Calculated properties

transition-state theory on ωB97M-V//r2SCAN+rVV10 predicts that the reaction O-H* + Ru(EtCp)2 → O-Ru(EtCp)* + EtCpH (Ru(EtCp)2 = bis(ethylcyclopentadienyl)ruthenium) at a full inhibitor layer of acetic acid (bound by AcOH + OH* → C2H3O2* + H2O; 6.7 per nm²), less one molecule per cell, on a-HfO2 slab with 6.7 surface OH per nm² (1.19 nm² periodic slab, gas held at 10 Pa) (remark: not checked against measurements; a surface atom is drawn up, over an unknown barrier; an unconfirmed saddle; one patch of a glass that a learned potential made; other bonds change too; with estimated vibrations) has a log10(k_rev/s⁻¹) at 250 °C of 7.6.
transition-state theory on r2SCAN+rVV10 gives the reaction HfCp2Me2 → Hf(C5H5)2Me* + Me* (HfCp2Me2 = bis(cyclopentadienyl)dimethylhafnium) at a full inhibitor layer of butanal (bound by butanal → C4H7O* + ½ H2; 4.0 per nm²) on pristine W(110) (1.48 nm² periodic slab, gas held at 10 Pa) (remark: not checked against measurements; a product has no bond to the surface, and might desorb; from a constrained structure, not a true saddle; other bonds change too; the inhibitors move aside, over an unknown barrier; the top may be a constrained point on the way into the layer; with estimated vibrations) a log10(k_rev/s⁻¹) at 250 °C of -5.4.